First-principles data

amorphous SiO2 with an areal OH density of 4.1 groups/nm², reaction O-H* + O-TaCl4* → (O)2TaCl3* + HCl (later ligand exchange; following O-H* + TaCl5 → O-TaCl4* + HCl; the grafted Ta is bonded to one O and one OH of the surface), 1.45 nm² surface cell / r2SCAN+rVV10 (remark: this method missed its lab check on barriers; a higher saddle may lie on the way; one patch of a glass that a learned potential made; the saddle may be that of another motion) / activation energy barrier (E_a): 0.49 eV / reverse reaction barrier relative to the adsorbed product state: 0.06 eV / overall activation energy, largest rise from any state to a later one, with desorption included: 0.90 eV
amorphous Si3N4 with F and NH surface densities of 4.3 and 4.3 nm⁻², respectively, etch step (*N)2SiF2 + HF(g) + H2O(g) → (*N)SiF3 + *NH + H2O(g) (HF breaking the Si-N back bond, with H2O as the proton's relay; once the site has reacted with 1 HF), Si site with initial bond lengths Si-F 1.58, 1.58 Å and Si-N 1.72, 1.74 Å, breaking the 1.72 Å bond, 1.16 nm² cell / HSE06-D3(BJ)//r2SCAN+rVV10 (remark: r2SCAN+rVV10 missed its lab check on barriers; its edge-sharing tetrahedra may be unusually reactive; one patch of a glass that a learned potential made; one site of one small amorphous model; the saddle covers only part of the step; the surface is metastable, as it has a lower form) / reaction barrier measured from the adsorbed initial state: 1.29 eV / E_TS (relative to separated reactants): 0.19 eV / activation energy of the reverse reaction starting from the adsorbed products: 1.57 eV
(111)-oriented silicon in which every top surface atom carries one H atom, etch step (*Si)GeH2(OH) + HCl(g) → *SiH + GeH2Cl(OH)(g) (HCl breaking the last Ge-Si back bond), 1.15 nm² surface cell / HSE06-D3(BJ)//r2SCAN+rVV10 with a CCSD(T) cluster correction (remark: r2SCAN+rVV10 missed its lab check on barriers) / reaction barrier measured from the adsorbed initial state: 1.99 eV / E_TS (relative to separated reactants): 1.62 eV / activation energy of the reverse reaction starting from the adsorbed products: 2.16 eV
clean (110) facet of Mo, reaction Et2S → C2H5S* + C2H5* (Et2S = diethyl sulfide), 1.12 nm² supercell / rev-vdW-DF2//r2SCAN+rVV10 (remark: r2SCAN+rVV10 missed its lab check on barriers) / energy barrier with respect to the adsorbed state: 0.76 eV / apparent activation energy relative to the separated reactants: -1.37 eV
mixed OH- and H-terminated Ge(100)-(2×1), one of each on every dimer, OH all on one side of the dimer row, reaction O-H* + WF6 → O-WF5* + HF (first ligand exchange), 1.28 nm² surface cell / HSE06-D3(BJ)//r2SCAN+rVV10 with a ωB97M-V cluster correction (remark: r2SCAN+rVV10 missed its lab check on barriers) / activation energy with respect to the adsorbed reactant: 0.91 eV / TS energy vs. separated reactants: -0.02 eV / reverse reaction barrier relative to the adsorbed product state: 1.36 eV / overall activation energy, largest rise from any state to a later one, with desorption included: 0.91 eV
bare TiN(100) surface, reaction MoCl5 → MoCl4* + Cl* at a full inhibitor layer of butylphosphonic acid (bound by BuPO3H2 → PC4H10O3* + ½ H2; 5.6 per nm²), less one molecule per cell,, 1.78 nm² supercell / r2SCAN+rVV10 (remark: not checked against measurements; an unconfirmed saddle; the adsorbed precursor is ionized, so this holds only at about one per cell) / energy barrier with respect to the adsorbed state: 0.73 eV
Si(001)-(2×1), bare except at the reaction site, reaction PH2* → PH* + H* (decomposition of an adsorbed fragment; the group's H moves to a surface Si atom that is two bonds from its site, and its P atom bonds to a surface Si atom that is two bonds from its site) at the two atoms of one dimer (Ge-PH2 and Ge-H), 2.36 nm² surface cell / r2SCAN+rVV10 (remark: this method missed its lab check on barriers; a bare dimer is flat rather than buckled in some state) / activation energy barrier (E_a): 0.85 eV / reverse activation energy: 1.31 eV
hydroxylated m-ZrO2(-111) with 4.5 × 10¹⁴ bridging OH/cm², reaction C3H9Si* + H2O → C3H10OSi + H* at a full inhibitor layer of (dimethylamino)trimethylsilane (bound by SiMe3(NMe2) + H* → SiC3H9* + C2H7N; 3.0 per nm²), 1.33 nm² supercell / HSE06-D3(BJ)//r2SCAN+rVV10 (remark: r2SCAN+rVV10 missed its lab check on layers' densities and losses; a lower path may exist) / energy barrier with respect to the adsorbed state: 1.25 eV / apparent activation energy relative to the separated reactants: 0.51 eV
amorphous silicon oxyfluoride (SiOF) whose F atomic fraction is 7% (represented by Si36F8O68), reaction Si-O + NH3 → Si-NH2 + H-O of one molecule with one Si-O bond, attack on Si bonded to 1 F and 3 O, at one 1.61 Å bond chosen for a low-energy TS, the leaving O linking 2 Si at 135° / rev-vdW-DF2 on r2SCAN+rVV10 geometries (remark: barely checked against measurements; the glass is a bond-switching model; other bonds change too; probably about 0.2 eV too low, to judge by coupled cluster on molecules; includes the molecule's move from another atom, where it may react more easily) / reaction barrier measured from the molecule's most stable state beside the bond: 1.06 eV
a-Al2O3 slab with 7.2 surface OH per nm², reaction O-H* + Mo(NtBu)2(NMe2)2 → O-Mo(NtBu)2(NMe2)* + HNMe2 (Mo(NtBu)2(NMe2)2 = bis(tert-butylimido)bis(dimethylamido)molybdenum) at a full inhibitor layer of aniline (bound by aniline + OH* → C6H6N* + H2O; 4.5 per nm²), less one molecule per cell,, 1.11 nm² supercell / HSE06-D3(BJ)//r2SCAN+rVV10 (remark: not checked against measurements; crowded by its periodic images; from a constrained structure, not a true saddle; one patch of a glass that a learned potential made; the slab has a lower form) / energy barrier with respect to the adsorbed state: 6.62 eV
amorphous HfO2 with 6.7 OH per nm², reaction OH* + imidazole → N2C3H3* + H2O, 1.19 nm² cell / HSE06-D3(BJ)//r2SCAN+rVV10 (remark: r2SCAN+rVV10 missed its lab check on barriers; one patch of a glass that a learned potential made) / energy barrier with respect to the adsorbed state: 0.70 eV / apparent activation energy relative to the separated reactants: -0.87 eV